We ran LAK on r2SCAN geometries on an O atom (bonded to 1 In and 2 Ga; 3.79 Å from the defect) at interstitial H (charge +1; as a hydroxyl; nearest metals Zn at 2.2 Å, Ga at 2.4 Å, Zn at 2.6 Å, Zn at 2.7 Å and In at 2.7 Å) in non-crystalline InGaZnO4 formed by cooling at 270 kelvin per picosecond (remark: such values missed their lab check; a learned potential made the glass) and found that its ¹⁷O NMR quadrupolar coupling parameter C_Q is 3.76 MHz. When an O atom (bonded to 2 In and 2 Zn at 1.94 to 2.32 Å) in amorphous In-Ga-Zn oxide (In:Ga:Zn = 3:1:2) (defect-free, quenched sample 7) is calculated with r2SCAN with semicore states (remark: such values missed their lab check; a learned potential made the glass), the ¹⁷O NMR quadrupolar coupling parameter C_Q is 2.71 MHz. When an O atom (bonded to 4 In at 2.10 to 2.29 Å) in amorphous In2O3 (a-In2O3) (melt-quench model no. 1, without defects) is calculated with LAK on r2SCAN geometries (remark: such values missed their lab check; a learned potential made the glass), the ¹⁷O NMR quadrupolar coupling parameter C_Q is 2.70 MHz. We ran HSE06 on r2SCAN geometries on an O atom (bonded to 1 In, 1 Ga and 1 Zn; 3.47 Å from the defect) at an O vacancy holding two H (charge +2; as one H on metal and a hydroxyl; the missing O was bonded to 2 In and 1 Zn; nearest metals In at 1.9 Å, Zn at 2.3 Å, In at 2.6 Å, Ga at 2.9 Å and Ga at 3.3 Å) in amorphous In-Ga-Zn oxide (In:Ga:Zn = 3:2:1) (remark: such values missed their lab check; a learned potential made the glass) and found that its ¹⁷O NMR quadrupolar coupling parameter C_Q is 3.56 MHz. When an O atom (bonded to 3 In; 2.68 Å from the defect) at an O vacancy (charge +2; the missing O was bonded to 3 In; nearest metals In at 2.2 Å, In at 2.3 Å, In at 2.3 Å, In at 3.6 Å and In at 3.6 Å) in a-InGaO (In:Ga = 3:1) is calculated with r²SCAN (remark: such values missed their lab check; a learned potential made the glass), the ¹⁷O NMR quadrupolar coupling parameter C_Q is 5.88 MHz and the electric field gradient asymmetry parameter is 0.11. When an O atom (bonded to 1 In and 3 Zn; 3.90 Å from the defect) at interstitial H (charge -1; as H on metal; nearest metals In at 1.8 Å, In at 2.0 Å, Zn at 3.0 Å, Zn at 3.0 Å and Zn at 3.2 Å) in amorphous In-Ga-Zn oxide (In:Ga:Zn = 1:1:4) is calculated with r²SCAN (remark: such values missed their lab check; a learned potential made the glass; usually not the lowest form at this charge; includes a lasting rearrangement of the glass), the ¹⁷O NMR quadrupolar coupling parameter C_Q is 2.52 MHz and the electric field gradient asymmetry parameter is 0.64. When an O atom (bonded to 2 Ga and 1 Zn; 3.04 Å from the defect) at an O vacancy (charge +2; the missing O was bonded to 1 In, 1 Ga and 2 Zn; nearest metals Zn at 2.4 Å, In at 2.4 Å, Zn at 2.6 Å, Ga at 2.8 Å and Ga at 3.6 Å) in amorphous indium gallium zinc oxide with an atomic ratio of In:Ga:Zn = 1:1:2 is calculated with HSE06 on r2SCAN geometries (remark: such values missed their lab check; a learned potential made the glass; includes a lasting rearrangement of the glass), the ¹⁷O NMR quadrupolar coupling parameter C_Q is 5.73 MHz. When an O atom (bonded to 1 In, 2 Ga and 1 Zn; 3.64 Å from the defect) at interstitial H (charge -1; as a hydroxyl; nearest metals Ga at 2.3 Å, In at 2.7 Å, Ga at 2.9 Å, In at 2.9 Å and Ga at 2.9 Å) in amorphous indium gallium zinc oxide with an atomic ratio of In:Ga:Zn = 2:2:1 is calculated with HSE06 on r2SCAN geometries (remark: such values missed their lab check; a learned potential made the glass; metals trap two of the electrons, and in HSE06 such forms are almost never as stable as charge +1), the ¹⁷O NMR quadrupolar coupling parameter C_Q is 3.75 MHz. We ran LAK on r2SCAN geometries on an O atom (bonded to 1 Ga and 3 Zn; 3.83 Å from the defect) at interstitial H (charge +1; as a hydroxyl; nearest metals Ga at 2.4 Å, Zn at 2.4 Å, Zn at 2.4 Å, Zn at 2.7 Å and Zn at 2.9 Å) in a-GaZnO (Ga:Zn = 1:2) (remark: such values missed their lab check; a learned potential made the glass; includes a lasting rearrangement of the glass) and found that its ¹⁷O NMR quadrupolar coupling parameter C_Q is -2.82 MHz. We ran HSE06 on r2SCAN geometries on an O atom (bonded to 1 In, 2 Ga and 1 Zn; 2.48 Å from the defect) at interstitial H (charge -1; as H on metal; nearest metals Ga at 1.7 Å, Ga at 1.7 Å, Ga at 2.8 Å, Ga at 3.1 Å and Zn at 3.3 Å) in amorphous indium gallium zinc oxide with an atomic ratio of In:Ga:Zn = 2:1:1 (remark: such values missed their lab check; a learned potential made the glass; usually not the lowest form at this charge) and found that its ¹⁷O NMR quadrupolar coupling parameter C_Q is 4.58 MHz. When an O atom (bonded to 1 In and 3 Zn; 3.19 Å from the defect) at an O vacancy holding two H (charge +2; as one H on metal and a hydroxyl; the missing O was bonded to 2 In and 2 Ga; nearest metals Ga at 1.8 Å, Ga at 2.2 Å, In at 2.4 Å, In at 2.5 Å and Zn at 3.5 Å) in amorphous indium gallium zinc oxide with an atomic ratio of In:Ga:Zn = 4:2:3 is calculated with HSE06 on r2SCAN geometries (remark: such values missed their lab check; a learned potential made the glass), the ¹⁷O NMR quadrupolar coupling parameter C_Q is -2.06 MHz. When an O atom (bonded to 1 In, 1 Ga and 2 Zn; 2.91 Å from the defect) at interstitial H (charge -1; as a hydroxyl; nearest metals Ga at 2.4 Å, Zn at 2.7 Å, Ga at 2.9 Å, In at 3.1 Å and In at 3.2 Å) in amorphous indium gallium zinc oxide with an atomic ratio of In:Ga:Zn = 1:3:2 is calculated with r²SCAN (remark: such values missed their lab check; a learned potential made the glass; metals trap two of the electrons, and in HSE06 such forms are almost never as stable as charge +1; includes a lasting rearrangement of the glass), the ¹⁷O NMR quadrupolar coupling parameter C_Q is -2.44 MHz and the electric field gradient asymmetry parameter is 0.64. When an O atom (bonded to 3 In; 2.68 Å from the defect) at an O vacancy holding one H (charge -1; as H on metal; the missing O was bonded to 2 In and 1 Ga; nearest metals In at 1.8 Å, In at 2.1 Å, Ga at 2.1 Å, In at 3.7 Å and Ga at 3.7 Å) in a-InGaO (In:Ga = 1:1) is calculated with LAK on r2SCAN geometries (remark: such values missed their lab check; a learned potential made the glass; metals trap two of the electrons, and in HSE06 such forms are almost never as stable as charge +1), the ¹⁷O NMR quadrupolar coupling parameter C_Q is 3.87 MHz. When an O atom (neighbours In at 2.10 Å (which has 4 O), In at 2.15 Å (6 O), In at 2.26 Å (6 O), In at 2.39 Å (4 O); 2.53 Å from the defect) at interstitial H (charge -1; as H on metal; nearest metals In at 1.8 Å, In at 2.7 Å, In at 2.7 Å, In at 3.1 Å and In at 3.1 Å) in amorphous indium gallium zinc oxide with an atomic ratio of In:Ga:Zn = 10:1:1 is calculated with LAK on r2SCAN geometries (remark: such values missed their lab check; a learned potential made the glass; usually not the lowest form at this charge), the ¹⁷O NMR quadrupolar coupling parameter C_Q is 2.10 MHz and the electric field gradient asymmetry parameter is 0.32. We ran HSE06 on r2SCAN geometries on an O atom (bonded to 1 Ga and 2 Zn at 1.85 to 1.94 Å) (the lower in coupling of 2 such) in amorphous indium gallium zinc oxide with an atomic ratio of In:Ga:Zn = 1:3:6 (melt-quench model no. 3, without defects) (remark: such values missed their lab check; a learned potential made the glass) and found that its ¹⁷O NMR quadrupolar coupling parameter C_Q is 5.43 MHz. We ran HSE06 on r2SCAN geometries on an O atom (bonded to 3 In; 2.62 Å from the defect) at interstitial H (charge -1; as H on metal; nearest metals In at 1.9 Å, In at 2.1 Å, In at 2.9 Å, In at 3.2 Å and In at 3.7 Å) in amorphous indium gallium zinc oxide with an atomic ratio of In:Ga:Zn = 3:1:1 (remark: such values missed their lab check; a learned potential made the glass; usually not the lowest form at this charge; includes a lasting rearrangement of the glass; the sign means little, as η is near 1) and found that its ¹⁷O NMR quadrupolar coupling parameter C_Q is -4.51 MHz. When an O atom (bonded to 1 In and 3 Zn; 2.81 Å from the defect) at interstitial H (charge -1; as H on metal; nearest metals Zn at 1.9 Å, In at 2.0 Å, In at 2.2 Å, Zn at 3.2 Å and Ga at 3.3 Å) in amorphous indium gallium zinc oxide with an atomic ratio of In:Ga:Zn = 5:1:6 is calculated with LAK on r2SCAN geometries (remark: such values missed their lab check; a learned potential made the glass; usually not the lowest form at this charge; the sign means little, as η is near 1), the ¹⁷O NMR quadrupolar coupling parameter C_Q is 1.85 MHz. We ran LAK on r2SCAN geometries on an O atom (bonded to 1 In and 2 Ga; 2.71 Å from the defect) at an O vacancy holding one H (charge -1; as H on metal; the missing O was bonded to 3 In and 1 Ga; nearest metals Ga at 2.3 Å, In at 2.3 Å, In at 2.4 Å, In at 2.5 Å and Zn at 3.1 Å) in amorphous indium gallium zinc oxide with an atomic ratio of In:Ga:Zn = 1:2:1 (remark: such values missed their lab check; a learned potential made the glass; it may ionize in a larger cell; metals trap two of the electrons, and in HSE06 such forms are almost never as stable as charge +1; includes a lasting rearrangement of the glass) and found that its ¹⁷O NMR quadrupolar coupling parameter C_Q is 5.36 MHz. When an O atom (bonded to 2 In and 1 Zn; 3.28 Å from the defect) at interstitial H (charge -1; as a hydroxyl; nearest metals Zn at 2.4 Å, Zn at 2.6 Å, Zn at 2.7 Å, Zn at 2.7 Å and Zn at 2.9 Å) in a-InZnO (In:Zn = 1:1) is calculated with r²SCAN (remark: such values missed their lab check; a learned potential made the glass; it may ionize in a larger cell; metals trap two of the electrons, and in HSE06 such forms are almost never as stable as charge +1; includes a lasting rearrangement of the glass), the ¹⁷O NMR quadrupolar coupling parameter C_Q is 4.04 MHz and the electric field gradient asymmetry parameter is 0.57. We ran HSE06 on r2SCAN geometries on an O atom (bonded to 1 In, 1 Ga and 2 Zn; 2.78 Å from the defect) at an O vacancy (charge 0; the missing O was bonded to 2 In, 1 Ga and 1 Zn; nearest metals Ga at 1.7 Å, Zn at 1.7 Å, In at 2.5 Å, In at 3.0 Å and Ga at 3.5 Å) in amorphous In-Ga-Zn oxide (In:Ga:Zn = 5:1:3) (remark: such values missed their lab check; a learned potential made the glass) and found that its ¹⁷O NMR quadrupolar coupling parameter C_Q is -2.89 MHz. We ran HSE06 on r2SCAN geometries on an O atom (bonded to 1 In and 3 Zn; 2.58 Å from the defect) at interstitial H (charge -1; as H on metal; nearest metals Zn at 1.5 Å, Zn at 1.9 Å, Zn at 2.3 Å, In at 2.7 Å and Zn at 3.3 Å) in amorphous indium gallium zinc oxide with an atomic ratio of In:Ga:Zn = 2:1:2 (remark: such values missed their lab check; a learned potential made the glass; usually not the lowest form at this charge; includes a lasting rearrangement of the glass) and found that its ¹⁷O NMR quadrupolar coupling parameter C_Q is -3.13 MHz. When an O atom (bonded to 3 Ga at 1.85 to 1.91 Å) (the lower in coupling of 2 such) in amorphous Ga2O3 (defect-free, quenched sample 1) is calculated with HSE06 on r2SCAN geometries (remark: such values missed their lab check; a learned potential made the glass), the ¹⁷O NMR quadrupolar coupling parameter C_Q is 5.58 MHz.